Calculated properties

At the r²SCAN level, the N_O–Sn_Si center in alpha-quartz silica in P3₂21 (charge state -1) (remark: such values missed their lab check) shows a Si 2p E_B(defective) − E_B(pristine) in the initial-state picture for an atom 4.0 Å from the defect centre of -1.06 eV.